Simulation summary

We ran HSE06 on cubic Pt₂CuIn (Fm3̄m) (remark: doubtful: the cell is unstable against strain in DFT) and found that its elastic constant C11 is 95.80 GPa, its elastic constant C12 is 216.5 GPa and its elastic constant C44 is 79.46 GPa.

We ran PBEsol on BaAgZn2 (Fm-3m) (remark: doubtful: the cell is unstable against strain in DFT) and found that its elastic constant C11 is 49.07 GPa, its elastic constant C12 is 39.67 GPa and its elastic constant C44 is -38.26 GPa.

We ran vdW-DF-cx on tetragonal NaRbSe (P4/nmm) and found that its elastic constant C11 is 25.15 GPa, its elastic constant C12 is 6.22 GPa, its elastic constant C13 is 10.73 GPa, its elastic constant C33 is 54.91 GPa and its elastic constant C44 is -45.46 GPa.

When tetragonal Ta₂VMoGa₂ (P4̄m2) is calculated with PET-OMat-S (machine-learned potential) (remark: doubtful: the cell is unstable against strain in DFT), the elastic constant C11 is 210.5 GPa, the elastic constant C12 is 224.6 GPa, the elastic constant C13 is 107.0 GPa, the elastic constant C33 is 332.0 GPa and the elastic constant C44 is 72.57 GPa.